First-principles data

r²SCAN run on monoclinic MgCu5 (C2/m, #12) finished: shortest Cu–Cu distance = 2.51 Å, NN Mg–Cu separation = 2.60 Å
r²SCAN run on K5ThF9 (Cmc21) finished: NN Th–F separation = 2.31 Å, NN K–F separation = 2.58 Å